[DFT-PBEsol] a 3-atom Mn cluster on monolayer h-BN, unreacted with the surface (remark: the same calculation in r2SCAN+rVV10 missed its lab check): energy of the heaped or upright form less the flat-lying form = -0.44 eV
[PBE0-D3(BJ)//ωB97X-D3(BJ)] gas-phase dissociation TeHPh → TePh + H (remark: not checked against measurements): 0 K bond dissociation energy = 2.54 eV
[DFT-PBEsol] orthorhombic LuRuB2 (Pnma, #62), r2SCAN-optimized geometry with lattice parameters b < a < c: ρλ along the a axis at constant λ = 20.7 ×10⁻¹⁶ Ω m², ρ₀λ product along b (constant mean free path approximation) = 19.6 ×10⁻¹⁶ Ω m², ρ₀λ product along c (constant mean free path approximation) = 22.6 ×10⁻¹⁶ Ω m², resistivity-mean free path product ρλ in the constant-λ approximation (from the orientationally averaged conductivity) = 20.9 ×10⁻¹⁶ Ω m²
[r2SCAN+rVV10] clean TiN (100) facet, reaction WF6 → WF5* + F* at a full inhibitor layer of acetic acid (bound by AcOH → C2H3O2* + ½ H2; 5.6 per nm²), 1.78 nm² supercell (remark: not checked against measurements; from a constrained structure, not a true saddle; other bonds change too; the inhibitors move aside, over an unknown barrier): ETS − E(separated reactants) = -0.33 eV, shift of the transition-state energy by the inhibitor, inhibited less uninhibited surface, each at its best site = 2.79 eV
[rev-vdW-DF2 on r2SCAN+rVV10 geometries] amorphous SiOCN with 11 at.% H (Si40O40N18C10H14 model), reaction Si-O + H2O → Si-OH + H-O of one molecule with one Si-O bond, scission of one 1.65 Å bond chosen for its low-lying transition state, with 2 O and 2 N around the attacked silicon and 2 Si subtending 134° at the leaving oxygen (remark: not checked against measurements; the glass is a bond-switching model): reactant complex energy with respect to the isolated molecule and the empty glass = -0.61 eV
[DD-PBE0 on HSE06 geometries] wurtzite aluminium nitride, antisite N on the Al sublattice (N_Al), charge -2, spin 1, about Cs symmetry, nucleus: Al with 4 N at 1.86 to 1.93 Å, 2.41 Å from the atom with the most spin, mean of 2 alike: ²⁷Al CQ = 8.57 MHz, site spin magnetisation (Voronoi-cell integration) = 0.031 electrons
[HSE06 ΔSCF on r2SCAN geometries] amorphous indium gallium oxide with an atomic In:Ga ratio of 3:1, Ga atom (neighbours O at 1.80, 1.85 and 1.88 Å; H at 1.58 Å; nearest metal In at 2.99 Å; 1.58 Å from the defect) at an O vacancy holding one H (charge -1; as H on metal; the missing O was bonded to 1 In and 2 Ga; nearest metals Ga at 1.8 Å, In at 2.0 Å, Ga at 2.7 Å, Ga at 3.0 Å and Ga at 3.5 Å) (remark: not checked against measurements; a learned potential made the glass; it may ionize in a larger cell; metals trap two of the electrons, and in HSE06 such forms are almost never as stable as charge +1; without the cell's charged background, about 0.2 eV higher per unit of positive charge): Ga 2p XPS binding energy shift vs. the mean over Ga atoms in the defect-free film = -0.25 eV
[DFT-r2SCAN] orthorhombic nickel monosilicide (NiSi) (Pnma, #62), F at an interstitial site (F_i), lowest-energy site, F coordinated by 1 Si and 2 Ni, host Si pushed off lattice sites (remark: rough, from a coarse k-mesh): Ω_rel = 14.6 Å3